First-principles data

We ran DFT-r2SCAN on CaHg3 (space group P63/mmc, no. 194) and found that its bulk modulus is 44 GPa.
We ran DFT-r2SCAN on Fe31Si (space group Fm-3m, no. 225) and found that its bulk modulus is 182 GPa.
We ran r2SCAN+U on Ho8Cr7O28(NO4) (space group I222, no. 23) (remark: 4f levels left out) and found that its calculated band gap is 0.35 eV.
When Cd4Zn11CrSe16 (space group I222, no. 23) is calculated with DFT-r2SCAN, the energy of formation is -0.79 eV per atom.